Crystal, System, Method, Remark, ⁹¹Zr anisotropic hyperfine coupling constant b (A∥ = a + 2b) [MHz]
m-ZrO2, "Cr_Zr center, charge -1, spin 3/2, about C1 symmetry, nucleus: Zr with 7 O at 2.05 to 2.27 Å, 3.12 Å from the atom with the most spin", r²SCAN on HSE06 geometries, hardly checked against measurements for such a metal; the isotropic part lacks core polarization; in a test radical the isotropic part was over 25% off the all-electron value, -0.37